Within LAK on r2SCAN geometries, a Zn atom (bonded to 5 O; 3.26 Å from the defect) at interstitial H (charge -1; as H on metal; nearest metals Zn at 1.7 Å, In at 1.8 Å, Ga at 2.5 Å, Zn at 3.3 Å and Zn at 3.3 Å) in amorphous InGaZnO4 (cooled at 270 K/ps) (remark: such values missed their lab check; a learned potential made the glass; usually not the lowest form at this charge) is found to have a ⁶⁷Zn quadrupolar coupling constant C_Q of 10.6 MHz.
Within PBEsol, monoclinic HfO2, space group P21/c, with La on 12.5% and Nb on 12.5% of cation sites (zero pressure, one Hf24La4Nb4O64 SQS) is found to have a one third of the trace of the static dielectric tensor at fixed strain of 22.0, a lowest principal static κ at fixed strain of 17.5, a middle eigenvalue of the static dielectric tensor at fixed strain of 22.8 and a largest principal static dielectric constant at fixed strain of 25.8.
Within BEEF-vdW on rescaled rev-vdW-DF2 geometries, F in place of one Si atom 2.7 Å below the Si-terminated hexagonal MoSi2(10-11) surface (structural relaxation displaces fluorine from the site) (remark: the same calculation in rev-vdW-DF2 missed its lab check on pure metals) is found to have a formation energy of substitutional F on the Si site relative to HF(g) − 1/2 H2(g) and Si(s) of 2.93 eV and an energy of segregation from the corresponding site 4.5 Å deep to this site (negative if favorable) of -0.54 eV.
Within LDA on r2SCAN+rVV10 geometries, an isolated slab with 8 metal-atom layers built from bulk P42/nmc HfO2 in the (100) orientation (hkl in the 3.6 × 3.6 × 5.2 Å cell setting, NH-for-O substitution at 3 per 37 Å² on each face) (remark: not checked against measurements) is found to have a polymorph energy of the bulk from which the slab was cut, measured from the monoclinic (P21/c) bulk of 114.6 meV per cation.
bulk Si (Fd-3m) containing Sn_Si defects at a site fraction of 0.463% (2.3×10²⁰ cm⁻³) (periodic charge-neutral doping, pristine r2SCAN lattice constants, SOC not included) was studied in r2SCAN (remark: the same calculation in HSE06 missed its lab check), where its calculated dopant-induced band-gap change ΔE_g between host-derived band edges equals -0.010 eV.
Within ωB97M-V//ωB97X-D3(BJ), the gas-phase dissociation PhNMe2⁺ → Ph + NMe2⁺ (parent molecule: N,N-dimethylaniline) (remark: not checked against measurements; a ground state's spin is unsure; the ion is taken intact, though it has a lower isomer) is found to have a dissociation energy at 0 K of 5.70 eV.
Within LAK with a full core hole on r2SCAN geometries, an O atom (neighbours In at 2.05 Å (which has 5 O), In at 2.15 Å (5 O), In at 2.31 Å (6 O), In at 2.54 Å (6 O); 2.59 Å from the defect) at an O vacancy (charge +2; the missing O was bonded to 3 In and 1 Zn; nearest metals In at 2.4 Å, In at 2.5 Å, Zn at 2.7 Å, In at 2.9 Å and Zn at 3.1 Å) in amorphous indium gallium zinc oxide with an atomic ratio of In:Ga:Zn = 5:1:6 (1 eV smearing, energy calibration from the experimental ZnO peak position) (remark: such values missed their lab check; a learned potential made the glass) is found to have an O K-edge absorption threshold (taken at a cross-section of 0.25 Mb) of 530.26 eV, an O K-edge XAS intensity-weighted average energy (IWAE, 528–548 eV) of 537.71 eV, an E_peak (O K-edge XAS, peak 1 of 4) of 530.7 eV, an absorption peak position E_peak at the O K edge (peak 2 of 4) of 533.2 eV, an energy position of peak 3 of 4 in the O K-edge absorption spectrum of 537.7 eV and an O K-edge XAS peak position (4th of 4 peaks) of 539.5 eV.
an α-In2Se3 monolayer (biaxially strained by +2%, homogeneous polarization reversal with the lattice clamped) was studied in r2SCAN (remark: not checked against measurements), where its switching barrier equals 101.47 meV per 5-atom cell.